Simulation summary

- MgBaSi in P4/nmm: AM05 formation enthalpy 0.2 eV/atom
- Lu1 O8 Sc1 V2 in I-4: DFT (r2SCAN) formation enthalpy -3.2 eV/atom
- Hf1 S1 Sn1 Te3 in P-1: rVV10 (remark: doubtful: it relaxed to a cell whose proportions differ from the given one's by over 8%) formation enthalpy -0.6 eV/atom
- As2 Sn2 Sr1 in R-3m: PET-MAD-S 1.6 (machine-learned potential) formation enthalpy -0.6 eV/atom
- Al1 Sn1 Ti4 in C2/m: DFT (r2SCAN) formation enthalpy -0.3 eV/atom
- Ni2PdSe4 in Cmmm: DFT (r2SCAN) formation enthalpy -0.2 eV/atom
- Zr4Te7Se in P3m1: r2SCAN+D3(BJ) formation enthalpy -1.1 eV/atom
- ordered Sr0.5Ca0.5TiO3 in Pmc2_1: r2SCAN+rVV10 formation enthalpy -3.5 eV/atom